Calculated properties

Task: estimate the DFT-PBEsol result for ZrN (space group Fm-3m) (pure shear stress on the (111) plane in the [11-2] direction).
Answer: shear component of the Cauchy stress at an imposed shear strain of 1.4% 2.51 GPa, shear component of the Cauchy stress at an imposed shear strain of 3.5% 6.36 GPa, shear component of the Cauchy stress at an imposed shear strain of 7% 12.9 GPa, shear component of the Cauchy stress at an imposed shear strain of 10.5% 19.0 GPa, shear component of the Cauchy stress at an imposed shear strain of 14% 24.7 GPa and shear component of the Cauchy stress at an imposed shear strain of 17.5% 29.5 GPa

Q: What does RPBE give for SiO2 (space group P3_121) (low-quartz structure, shear plane (01-11), shear direction [2-1-10], all other stresses zero) (remark: the indices depend on the axes' setting, which may be turned 180° about c from the usual one)?
A: The shear component of the Cauchy stress at an imposed shear strain of 1.4% is 0.51 GPa, the shear component of the Cauchy stress at an imposed shear strain of 3.5% is 1.27 GPa, the shear component of the Cauchy stress at an imposed shear strain of 7% is 2.72 GPa, the shear component of the Cauchy stress at an imposed shear strain of 10.5% is 4.36 GPa, the shear component of the Cauchy stress at an imposed shear strain of 14% is 6.23 GPa and the shear component of the Cauchy stress at an imposed shear strain of 17.5% is 8.25 GPa.

Q: What does RPBE give for GaN (space group P6_3mc) (hexagonal wurtzite, shear plane (0001), shear direction [1-100], cell otherwise free to deform)?
A: The shear component of the Cauchy stress at an imposed shear strain of 21% is 15.3 GPa, the shear component of the Cauchy stress at an imposed shear strain of 24.5% is 16.8 GPa, the shear component of the Cauchy stress at an imposed shear strain of 28% is 17.9 GPa, the shear component of the Cauchy stress at an imposed shear strain of 31.5% is 18.7 GPa, the shear component of the Cauchy stress at an imposed shear strain of 33% is 18.8 GPa and the shear component of the Cauchy stress at an imposed shear strain of 35% is 18.6 GPa.

Task: estimate the RPBE result for RuAl (space group Pm-3m) (pure shear stress on the (112) plane in the [11-1] direction).
Answer: shear component of the Cauchy stress at an imposed shear strain of 1.4% 1.25 GPa, shear component of the Cauchy stress at an imposed shear strain of 3.5% 3.17 GPa, shear component of the Cauchy stress at an imposed shear strain of 7% 6.44 GPa, shear component of the Cauchy stress at an imposed shear strain of 10.5% 9.75 GPa, shear component of the Cauchy stress at an imposed shear strain of 14% 12.8 GPa and shear component of the Cauchy stress at an imposed shear strain of 17.5% 15.5 GPa

Q: What does DFT-PBEsol give for MoSi2 (space group I4/mmm) (C11b structure, under a constant hydrostatic tension of 2 GPa, in shear on (110) along [1-11], other stresses relaxed, stress and strain counted from the hydrostatic state)?
A: The shear component of the Cauchy stress at an imposed shear strain of 1.4% is 2.57 GPa, the shear component of the Cauchy stress at an imposed shear strain of 3.5% is 6.39 GPa, the shear component of the Cauchy stress at an imposed shear strain of 7% is 12.4 GPa, the shear component of the Cauchy stress at an imposed shear strain of 10.5% is 17.8 GPa, the shear component of the Cauchy stress at an imposed shear strain of 14% is 22.2 GPa and the shear component of the Cauchy stress at an imposed shear strain of 17.5% is 25.6 GPa.

Task: estimate the RPBE result for InP (space group F-43m) (pure shear stress on the (110) plane in the [1-10] direction).
Answer: shear component of the Cauchy stress at an imposed shear strain of 21% 3.70 GPa, shear component of the Cauchy stress at an imposed shear strain of 24.5% 4.12 GPa, shear component of the Cauchy stress at an imposed shear strain of 28% 4.51 GPa, shear component of the Cauchy stress at an imposed shear strain of 31.5% 4.84 GPa, shear component of the Cauchy stress at an imposed shear strain of 35% 5.13 GPa and shear component of the Cauchy stress at an imposed shear strain of 38.5% 5.27 GPa

Q: What does RPBE give for Mo (space group Im-3m) (sheared along [-1-11] on the (112) plane with hydrostatic pressure held at 4 GPa, remaining stresses relaxed, stress and strain referenced to the hydrostatically compressed crystal)?
A: The shear component of the Cauchy stress at an imposed shear strain of 19.2% is 15.3 GPa and the shear component of the Cauchy stress at an imposed shear strain of 21% is 14.7 GPa.

Q: What does RPBE give for ZrB2 (space group P6/mmm) (AlB2 prototype, fully relaxed shear in the (11-20)[0001] slip system)?
A: The shear component of the Cauchy stress at an imposed shear strain of 21% is 41.2 GPa.

Task: estimate the RPBE result for AlAs (space group F-43m) (pure shear stress on the (111) plane in the [11-2] direction).
Answer: shear component of the Cauchy stress at an imposed shear strain of 1.4% 0.45 GPa, shear component of the Cauchy stress at an imposed shear strain of 3.5% 1.08 GPa, shear component of the Cauchy stress at an imposed shear strain of 7% 2.03 GPa, shear component of the Cauchy stress at an imposed shear strain of 10.5% 2.86 GPa, shear component of the Cauchy stress at an imposed shear strain of 14% 3.55 GPa and shear component of the Cauchy stress at an imposed shear strain of 17.5% 4.13 GPa

Q: What does DFT (r2SCAN) give for CeO2 (space group Fm-3m) (fluorite, sheared on the (001) plane in the [110] direction, all other stresses relaxed to zero) (remark: past the first instability in r2SCAN)?
A: The shear component of the Cauchy stress at an imposed shear strain of 24.5% is 10.3 GPa, the shear component of the Cauchy stress at an imposed shear strain of 28% is 10.8 GPa, the shear component of the Cauchy stress at an imposed shear strain of 29.8% is 10.8 GPa, the shear component of the Cauchy stress at an imposed shear strain of 31.5% is 10.8 GPa and the shear component of the Cauchy stress at an imposed shear strain of 35% is 10.4 GPa.

Q: What does DFT-PBEsol give for Si (space group Fd-3m) (sheared along [11-2] on the (111) plane with hydrostatic pressure held at 8 GPa, remaining stresses relaxed, stress and strain referenced to the hydrostatically compressed crystal)?
A: The shear component of the Cauchy stress at an imposed shear strain of 1.4% is 0.73 GPa, the shear component of the Cauchy stress at an imposed shear strain of 3.5% is 1.74 GPa, the shear component of the Cauchy stress at an imposed shear strain of 7% is 3.11 GPa, the shear component of the Cauchy stress at an imposed shear strain of 10.5% is 4.07 GPa, the shear component of the Cauchy stress at an imposed shear strain of 14% is 4.69 GPa and the shear component of the Cauchy stress at an imposed shear strain of 17.5% is 5.12 GPa.

Task: estimate the RPBE result for NiAl (space group Pm-3m) (pure shear stress on the (110) plane in the [001] direction).
Answer: shear component of the Cauchy stress at an imposed shear strain of 1.4% 1.53 GPa, shear component of the Cauchy stress at an imposed shear strain of 3.5% 3.79 GPa, shear component of the Cauchy stress at an imposed shear strain of 7% 7.37 GPa, shear component of the Cauchy stress at an imposed shear strain of 10.5% 10.4 GPa, shear component of the Cauchy stress at an imposed shear strain of 14% 12.7 GPa and shear component of the Cauchy stress at an imposed shear strain of 17.5% 14.1 GPa

Q: What does DFT (r2SCAN) give for Rh (space group Fm-3m) (pure shear stress on the (110) plane in the [001] direction) (remark: run without spin, though a magnetic state lies lower at the highest stress; past the first instability in r2SCAN)?
A: The shear component of the Cauchy stress at an imposed shear strain of 31.5% is 30.9 GPa.

Q: What does DFT-PBEsol give for LiTaO3 (space group R3c) (LiNbO3 prototype, fully relaxed shear in the (11-20)[1-100] slip system) (remark: past the first instability in r2SCAN)?
A: The shear component of the Cauchy stress at an imposed shear strain of 17.5% is 11.5 GPa, the shear component of the Cauchy stress at an imposed shear strain of 19.2% is 11.4 GPa and the shear component of the Cauchy stress at an imposed shear strain of 21% is 5.63 GPa.

Q: What does RPBE give for ZnO (space group P6_3mc) (hexagonal wurtzite, shear plane (10-10), shear direction [0001], cell otherwise free to deform) (remark: past the first instability in r2SCAN)?
A: The shear component of the Cauchy stress at an imposed shear strain of 31.5% is 11.0 GPa and the shear component of the Cauchy stress at an imposed shear strain of 35% is 11.3 GPa.

Q: What does RPBE give for Ir (space group Fm-3m) (under a constant hydrostatic tension of 2 GPa, in shear on (111) along [11-2], other stresses relaxed, stress and strain counted from the hydrostatic state)?
A: The shear component of the Cauchy stress at an imposed shear strain of 1.4% is 2.56 GPa, the shear component of the Cauchy stress at an imposed shear strain of 3.5% is 6.26 GPa, the shear component of the Cauchy stress at an imposed shear strain of 7% is 11.6 GPa and the shear component of the Cauchy stress at an imposed shear strain of 10.5% is 15.6 GPa.

Q: What does DFT-PBEsol give for PtAl2 (space group Fm-3m) (fluorite, sheared on the (001) plane in the [100] direction, all other stresses relaxed to zero) (remark: past the first instability in r2SCAN)?
A: The shear component of the Cauchy stress at an imposed shear strain of 9.6% is 3.15 GPa, the shear component of the Cauchy stress at an imposed shear strain of 10.5% is 3.08 GPa and the shear component of the Cauchy stress at an imposed shear strain of 14% is 1.46 GPa.

Q: What does DFT (r2SCAN) give for Al2O3 (space group R-3c) (corundum-type, under pure shear stress along [1-100] on (11-20))?
A: The shear component of the Cauchy stress at an imposed shear strain of 1.4% is 2.34 GPa, the shear component of the Cauchy stress at an imposed shear strain of 3.5% is 5.81 GPa, the shear component of the Cauchy stress at an imposed shear strain of 7% is 11.3 GPa, the shear component of the Cauchy stress at an imposed shear strain of 10.5% is 16.0 GPa and the shear component of the Cauchy stress at an imposed shear strain of 14% is 19.5 GPa.

Q: What does DFT-PBEsol give for Ge (space group Fd-3m) (pure shear stress on the (111) plane in the [-1-12] direction)?
A: The shear component of the Cauchy stress at an imposed shear strain of 21% is 7.63 GPa and the shear component of the Cauchy stress at an imposed shear strain of 22.3% is 7.72 GPa.

Task: estimate the RPBE result for TaAl3 (space group I4/mmm) (D022 structure, in shear on (010) along [100], other stresses relaxed).
Answer: shear component of the Cauchy stress at an imposed shear strain of 21% 20.4 GPa, shear component of the Cauchy stress at an imposed shear strain of 24.5% 20.9 GPa and shear component of the Cauchy stress at an imposed shear strain of 28% 20.2 GPa

Q: What does DFT (r2SCAN) give for AlN (space group P6_3mc) (hexagonal wurtzite, shear plane (11-20), shear direction [0001], cell otherwise free to deform)?
A: The shear component of the Cauchy stress at an imposed shear strain of 21% is 24.1 GPa and the shear component of the Cauchy stress at an imposed shear strain of 24.5% is 26.9 GPa.

Task: estimate the RPBE result for TiN (space group Fm-3m) (sheared along [1-10] on the (110) plane with hydrostatic pressure held at 4 GPa, remaining stresses relaxed, stress and strain referenced to the hydrostatically compressed crystal) (remark: past the first instability in r2SCAN).
Answer: shear component of the Cauchy stress at an imposed shear strain of 14% 25.8 GPa, shear component of the Cauchy stress at an imposed shear strain of 17.5% 27.8 GPa, shear component of the Cauchy stress at an imposed shear strain of 21% 28.2 GPa and shear component of the Cauchy stress at an imposed shear strain of 24.5% 27.5 GPa

Q: What does DFT-PBEsol give for WSi2 (space group I4/mmm) (C11b-type, sheared along [100] on the (013) plane, remaining stresses relaxed to zero)?
A: The shear component of the Cauchy stress at an imposed shear strain of 19.6% is 29.0 GPa, the shear component of the Cauchy stress at an imposed shear strain of 21% is 28.7 GPa, the shear component of the Cauchy stress at an imposed shear strain of 21.9% is 28.3 GPa, the shear component of the Cauchy stress at an imposed shear strain of 22.8% is 27.5 GPa and the shear component of the Cauchy stress at an imposed shear strain of 24.5% is 24.9 GPa.

Q: What does RPBE give for SiC (space group P63mc) (4H polytype, in shear on (11-22) along [11-2-3], other stresses relaxed)?
A: The shear component of the Cauchy stress at an imposed shear strain of 33.2% is 9.08 GPa and the shear component of the Cauchy stress at an imposed shear strain of 35% is 9.25 GPa.

Task: estimate the RPBE result for CdTe (space group F-43m) (pure shear stress on the (111) plane in the [11-2] direction).
Answer: shear component of the Cauchy stress at an imposed shear strain of 59.5% 2.25 GPa

Q: What does RPBE give for an ordered alloy with Ga substituting for 1 of 16 C atoms in C (space group Fd-3m) (neutral C15Ga supercell, space group F-43m, (111)[11-2] shear, all other stress components relaxed)?
A: The shear component of the Cauchy stress at an imposed shear strain of 1.4% is 3.39 GPa, the shear component of the Cauchy stress at an imposed shear strain of 3.5% is 8.74 GPa, the shear component of the Cauchy stress at an imposed shear strain of 7% is 18.0 GPa, the shear component of the Cauchy stress at an imposed shear strain of 10.5% is 26.9 GPa, the shear component of the Cauchy stress at an imposed shear strain of 14% is 35.1 GPa and the shear component of the Cauchy stress at an imposed shear strain of 17.5% is 42.1 GPa.

Q: What does DFT-PBEsol give for W (space group Im-3m) (in shear on (112) along [11-1], other stresses relaxed)?
A: The shear component of the Cauchy stress at an imposed shear strain of 1.4% is 2.29 GPa, the shear component of the Cauchy stress at an imposed shear strain of 3.5% is 5.70 GPa, the shear component of the Cauchy stress at an imposed shear strain of 7% is 10.9 GPa, the shear component of the Cauchy stress at an imposed shear strain of 10.5% is 15.1 GPa, the shear component of the Cauchy stress at an imposed shear strain of 14% is 18.2 GPa and the shear component of the Cauchy stress at an imposed shear strain of 17.5% is 20.3 GPa.

Q: What does RPBE give for TaN (space group P-6m2) (WC prototype, fully relaxed shear in the (10-10)[0001] slip system)?
A: The shear component of the Cauchy stress at an imposed shear strain of 15% is 23.4 GPa and the shear component of the Cauchy stress at an imposed shear strain of 17.5% is 22.7 GPa.

Q: What does RPBE give for NbN (space group Fm-3m) (pure shear stress on the (110) plane in the [1-10] direction) (remark: in r2SCAN the structure is unstable, or nearly so, even before it's strained)?
A: The shear component of the Cauchy stress at an imposed shear strain of 21% is 21.5 GPa and the shear component of the Cauchy stress at an imposed shear strain of 24.5% is 19.8 GPa.

Task: estimate the DFT-PBEsol result for TiSi2 (space group Fddd) (C54 phase, b < a < c, (001)[010] shear, all other stress components relaxed) (remark: past the first instability in r2SCAN).
Answer: shear component of the Cauchy stress at an imposed shear strain of 24.5% 21.5 GPa, shear component of the Cauchy stress at an imposed shear strain of 26.2% 21.3 GPa and shear component of the Cauchy stress at an imposed shear strain of 28% 20.2 GPa

Q: What does DFT (r2SCAN) give for an ordered alloy with Sb substituting for 1 of 8 As atoms in GaAs (space group F-43m) (neutral Ga8As7Sb supercell, space group F-43m, (111)[11-2] shear, all other stress components relaxed)?
A: The shear component of the Cauchy stress at an imposed shear strain of 1.4% is 0.51 GPa, the shear component of the Cauchy stress at an imposed shear strain of 3.5% is 1.24 GPa, the shear component of the Cauchy stress at an imposed shear strain of 7% is 2.32 GPa, the shear component of the Cauchy stress at an imposed shear strain of 10.5% is 3.26 GPa, the shear component of the Cauchy stress at an imposed shear strain of 14% is 4.04 GPa and the shear component of the Cauchy stress at an imposed shear strain of 17.5% is 4.68 GPa.

Task: estimate the RPBE result for Ga2O3 (space group C2/m) (β-Ga2O3 structure, b < c < a, β = 104°, (100)[00-1] shear, other stress components relaxed).
Answer: shear component of the Cauchy stress at an imposed shear strain of 17.9% 11.2 GPa